According to r2SCAN, an H atom (of a hydroxyl; nearest O at 1.000 and 1.53 Å; its O has Ga at 1.90 Å (which has 5 O), Ga at 2.04 Å (6 O)) at interstitial H (charge -1; as a hydroxyl; nearest metals Ga at 2.4 Å, Ga at 2.4 Å, Ga at 2.6 Å, Ga at 2.6 Å and Ga at 2.6 Å) in amorphous Ga2O3 (remark: such values missed their lab check, which had only other elements; a learned potential made the glass; metals trap two of the electrons; includes a lasting rearrangement of the glass) has a ²H quadrupole coupling constant C_Q of 0.180 MHz and a ηQ of 0.03.